{"formula": "BaZrO3", "sg": "I4/mcm", "case": "-1% uniaxial strain along [001]", "xc": "DFT-PBEsol", "remark": "doubtful", "shortest center-to-vertex distance in the Ba coordination polyhedron [Å]": 2.869, "maximum first-shell bond length around barium [Å]": 3.030}